InAlGa4Sc2O12 (C2, No. 5), uniaxial strain ∥ [100]: -1% by r2SCAN -> m_e* 0.36 m_0
HP1-silicon(IV) sulfide, sheared by +2.4% between the [010] and [100] axes by BLYP+D3 (remark: doubtful) -> m_e* 0.62 m_0
Al4SiC4 (P63mc, No. 186) by SevenNet-l3i5 (machine-learned potential) -> C44 86.96 GPa, Poisson's ratio (Voigt–Reuss–Hill average) 0.258, polycrystalline longitudinal elastic wave velocity v_l 9.968 km s⁻¹, transverse elastic wave velocity in the polycrystal 5.697 km s⁻¹, θ_D^el 836.1 K
InFeTa2O8 (Cm) by PET-OMat-S (machine-learned potential) -> mean atomic volume 14.0 Å3/atom
Ga2Al3PAs4 (Imm2) by PET-OMat-S (machine-learned potential) -> lowest zone-centre optic mode frequency (negative when imaginary) 61.64 cm-1
Os2LuGe2 (I4/mmm, No. 139) by PBEsol (remark: without LO-TO splitting) -> top zone-centre optical mode 295 cm-1
K2Pt4SeS5 (Cm) by HSE06 -> calculated minimum vertical band gap 2.127 eV
silver aluminum diselenide (AgAlSe2) (Ama2, No. 40) by HSE06 -> calculated minimum vertical band gap 0.565 eV [measured: AgAlSe2 (chalcopyrite, I-42d): band gap = 2.55 eV]
Ge3TeSSe4 (P3m1) by rev-vdW-DF2 -> ΔE_f -0.12 eV/atom
Cu2La2Ba2Se3S3 (Pm, No. 6), (001) plane strained biaxially by +4.5% by r2SCAN (remark: doubtful) -> hole effective mass (harmonic mean over directions) 2.217 m_0
beta-molybdenum monoboride (Cmcm, No. 63), (100) plane strained biaxially by +1% by PET-MAD-S 1.6 (machine-learned potential) -> E(ε) − E(0) 2.934 meV per atom, mean in-plane stress (negative in compression) 4.628 GPa
tricalcium diphosphide (Ca3P2) (P63/mmc, No. 194) by r2SCAN -> mean atomic volume 30.8 Å3/atom
MgSrBaH6 (P3m1, No. 156) by N12 -> compression modulus 43 GPa
cesium hexafluorostannate(IV) (Cs2SnF6) (Fm-3m, No. 225) by PBEsol -> compression modulus 15 GPa
Sr2CuNiO3Se (P4/nmm) by MACE-MPA-0 (machine-learned potential) -> compression modulus 63 GPa
lithium metaarsenite (LiAsO2) (P4/nmm, No. 129) by r2SCAN+D3(BJ) -> calculated VBM–CBM gap 1.31 eV